Simulation summary

hexagonal Re5B6 [P6_3/mmc, #194] by r²SCAN -> bulk modulus 363 GPa
hexagonal Os3Zr3SiP2 [P-62m, #189] by r²SCAN -> bulk modulus 241 GPa
rhombohedral NiKP3O9 [R3, #146] by r²SCAN+U+rVV10 -> bulk modulus 43 GPa
CaPd2Ga2 [Fddd] by r²SCAN -> bulk modulus 78 GPa
triclinic BaZn3N3H6ClF4 [P1, #1] by r²SCAN -> bulk modulus 30 GPa
monoclinic Hf4PtNa4N6 [P2/m, #10] by r²SCAN -> bulk modulus 98 GPa
tetragonal Zn13MgP4Se8 [P-42m, #111] by r²SCAN+rVV10 -> bulk modulus 71 GPa
Sr5Zr3F22 [P21212] by r²SCAN -> bulk modulus 79 GPa
orthorhombic PtBa3O4 [Pmm2, #25] by r²SCAN -> bulk modulus 93 GPa
α-BaHfP2O8 by r²SCAN -> bulk modulus 63 GPa
KSn30MoSe32 [P1] by r²SCAN+rVV10 -> bulk modulus 29 GPa
rhombohedral VSnO2 [R-3m, #166] by r²SCAN -> bulk modulus 133 GPa